Calculated properties

formula  space group  functional  result
lanthanum yttrium copper oxide LaYCu2O4  P-3m1  GGA-PBEsol  arithmetic mean of the Voigt and Reuss shear moduli 28.66 GPa; isotropic Young's modulus in the Voigt–Reuss–Hill (VRH) scheme 79.52 GPa; c11 169.8 GPa; c12 73.11 GPa; c13 87.65 GPa
FeGa  Pm-3m  rev-vdW-DF2  magnetization M 0.33 μ_B/atom